{"formula": "isolated neutral Cl–Ge atom pair", "case": "unrestricted formalism, lowest electronic state obtained", "xc": "scalar-relativistic r²SCAN", "net number of unpaired spins (1.8 Å apart)": 1, "net number of unpaired spins (2 Å apart)": 1}
{"formula": "[Mn(C2H3O2)(H2O)4]+ (solvent: water)", "case": "distorted octahedral, sextet, ligand bound by 2 carboxyl O; ligand, in any protonation state: acetate", "xc": "B3LYP-D4/C-PCM with no outer waters", "highest harmonic wavenumber [cm-1]": 3831}
{"formula": "a-InGaZnO4 at a low density of 4.75 g/cm³", "case": "In atom (bonded to 5 O at 2.07 to 2.25 Å), defect-free, melt-quenched sample 5", "xc": "LAK on r²SCAN geometries", "remark": "such values missed their lab check, which had only other elements; a learned potential made the glass", "quadrupole coupling C_Q of ¹¹⁵In [MHz]": 108}
{"formula": "WSi2", "sg": "I4/mmm, no. 139", "case": "unsupported (110) film with a thickness of 2.27 nm, made, at 300 K, for charge transport in the [1-1-1] direction in a slab of 10 atomic planes", "xc": "PBEsol + non-self-consistent spin-orbit coupling on rescaled r²SCAN geometries", "remark": "not checked against measurements", "ballistic conductance per width (Fermi level shifted by -0.2 eV) [G₀/nm]": 10.5, "ballistic conductance per width (Fermi level shifted by -0.1 eV) [G₀/nm]": 8.00, "ballistic conductance per width (Fermi level shifted by +0.1 eV) [G₀/nm]": 7.99, "ballistic conductance per width (Fermi level shifted by +0.2 eV) [G₀/nm]": 8.06}